Task: estimate the rev-vdW-DF2 result for Al(C₂H₅)₃ on Al-terminated θ-CuAl₂(001) with 6.2 preadsorbed C₂H₅ per nm² (periodic surface cell of 1.46 square nanometres) (remark: the surface itself rearranges).
Answer: d_Al–C of the adsorbed species 1.98 angstrom and adsorbate C–C bond length 1.54 angstrom

Q: What does rev-vdW-DF2 give for Al(CH3)3 adsorbed on Al-terminated RuAl(100) precovered with 16.7 F per nm² (1.07 nm² cell) (remark: the surface itself rearranges; an adsorbed state may be short-lived)?
A: The d_Al–C of the adsorbed species is 1.97 angstrom.

Task: estimate the rev-vdW-DF2 result for Al(C₂H₅)(C5H7O2) at the Al/Sc-terminated Al₃Sc (111) surface (acac: acetylacetonate).
Answer: d_Al–C of the adsorbed species 1.97 angstrom, largest C-C bond length inside the adsorbate 1.54 angstrom, longest Al-O bond length in the adsorbate 1.91 angstrom and longest C-O bond length in the adsorbate 1.49 angstrom